Simulation summary

Crystal, Space group, Functional, Remark, DOS within ~0.2 eV of EF [states/eV per atom], Average band velocity magnitude at EF [10⁵ m/s]
SrLaAgGe, F-43m, vdW-DF-cx, doubtful, 0.455, 3.362